Simulation summary

vertical HfS2/GeBi2Te4 heterostructure of monolayers by r²SCAN+rVV10 with HSE06 band edges → conduction band step from the bottom layer to the top layer 0.013 eV
ordered Cd0.2Zn0.8S in P3m1, No. 156, negative charge carriers (e⁻) by HSE06 + SOC → highest power factor normalised by the relaxation time at 300 K 1.6 ×10¹⁰ W/(m K² s), highest power factor normalised by the relaxation time at 600 K 3.3 ×10¹⁰ W/(m K² s), highest power factor normalised by the relaxation time at 900 K 4.8 ×10¹⁰ W/(m K² s)
Bi4Ge3O12 in I-43d, No. 220, Ni-on-Ge substitution by r²SCAN with HSE06 band edges (remark: further charges may be stable) → transition level ε(-2/-3) measured down from the CBM 0.53 eV
Ba4RhAg2 in C2/m, No. 12 by r²SCAN → A^U 0.67
KInSnCl4 in I4mm, No. 107 by r²SCAN+rVV10 shifted to the HSE06 gap → direct absorption onset at α = 10 μm⁻¹ 2.80 eV
CaAu2Ga5 in C2/m by r²SCAN → principal component of the electric field gradient at the gold site 11.7 ×10²¹ V/m², EFG asymmetry (Au) 0.37
Sr4As2O in I4/mmm, No. 139, Gd-on-Sr substitution, Wyckoff position 4c at (0, 0.5, 0) by r²SCAN+rVV10 with HSE06 band edges (remark: further charges may be stable; 4f levels left out) → transition level ε(+1/0) measured from the VBM 1.82 eV, transition level ε(+1/0) measured down from the CBM 0.01 eV
MgV6O15 in P1 by r²SCAN+U → stiffness coefficient c45 -0.2 GPa
KHgSbBr6 in P312, No. 149 by r²SCAN+rVV10 → absolute value of eQV_zz/h at the mercury nucleus 0.239 MHz, frequency of the uppermost Hg NQR line 0.120 MHz, principal component of the electric field gradient at the antimony site 0.048 ×10²¹ V/m², absolute value of eQV_zz/h at the antimony nucleus 0.625 MHz, frequency of the uppermost Sb NQR line 0.187 MHz
Tl2CdSnS4 in I-42m, No. 121 by r²SCAN+rVV10 → square root of the per-axis mean-square displacement (MSD) of Tl at 0 K 0.050 Å, square root of the per-axis mean-square displacement (MSD) of Cd at 0 K 0.050 Å, square root of the per-axis mean-square displacement (MSD) of Sn at 0 K 0.041 Å, square root of the per-axis mean-square displacement (MSD) of S at 0 K 0.058 Å
MgHf2CoIr2Al2 in P-4m2 by r²SCAN + SOC → orbital moment of Co for a-axis magnetisation 0.048 μB
Co3Hf on amorphous SiO2 by r²SCAN (remark: a learned potential made the glass) → unrelaxed interfacial separation energy per unit area 1.791 J/m^2
Hf2MoIr in P4/mmm by r²SCAN → principal component of the electric field gradient at the hafnium site -2.38 ×10²¹ V/m², EFG asymmetry (Hf) 0.88, frequency of the uppermost Hf NQR line 38.1 MHz
Li3TbBi2S6 in C2/m, No. 12 by HSE (remark: 4f levels left out) → calculated band gap including spin-orbit coupling 1.98 eV, calculated minimum direct band gap with spin-orbit coupling 2.34 eV
Ca3Pu2TiN6 in Cm by r²SCAN → μ_0M_s 0.56 T
CdI2-type CoO2 by r²SCAN → ΘCW -103 K